Computed values

[HSE] Co2ZnSn [Fm-3m], biaxially strained by +0.8% in the (110) plane: density of states within about 0.2 eV of the Fermi level = 0.498 states/eV per atom, spin polarisation near the Fermi level = -69.70 %, largest spin moment on one atom = 1.802 μB
[LAK] HfSi5C4Ge2 [P3m1]: density of states within about 0.4 eV of the Fermi level = 0.183 states/eV per atom
[GGA-PBEsol] Ga2AlAsSb2 [I-4m2], under uniaxial strain of -2% in the [110] direction: lowest optical phonon at the zone centre (negative if imaginary) = 55.30 cm⁻¹
[GGA-PBEsol] LaYS2 [R-3m] (remark: without LO-TO splitting): highest zone-center phonon = 286 cm⁻¹
[r²SCAN] TaTiW3 [I4mm]: formation energy = -0.04 eV per atom
[PET-OMat-S (machine-learned potential)] CsMg2Cd2As3 [P4mm]: shear modulus (Hill average) = 15.08 GPa, Young's modulus (Hill average) = 37.85 GPa, elastic constant C11 = 68.14 GPa, elastic constant C12 = 15.21 GPa, elastic constant C13 = 10.83 GPa, elastic constant C33 = 34.67 GPa
[HSE] VInO2 [R-3m]: volume = 12.9 Å³ per atom
[optPBE-vdW] VPd [Pmma], +0.75% uniaxial strain along [100] (remark: without LO-TO splitting): highest zone-center phonon = 225 cm⁻¹
[r²SCAN] BN [F-43m], [110]–[001] shear strain: +2.25%: lowest optical phonon at the zone centre (negative if imaginary) = 1008 cm⁻¹, mean lattice thermal conductivity at 300 K = 796.0 W/(m K), mean lattice thermal conductivity at 300 K with a single isotope of each element = 1780 W/(m K); vs measured: unstrained BN (cubic, F-43m): thermal conductivity = 6 W/(cm K) (300 K)
[GGA-PBEsol] Mg3Zn2O5 [I4/mmm], 3 GPa: volume = 9.4 Å³ per atom
[rMS-RPBEl] ZrIrPtNi [Pmmm] (remark: doubtful: the cells may be in different spin or electronic states, so their differences needn't come from the stated change): density of states within about 0.2 eV of the Fermi level = 0.528 states/eV per atom, mean Fermi velocity = 3.570 10⁵ m/s
[r²SCAN] LaZn2HgSi [I4mm]: volume = 20.3 Å³ per atom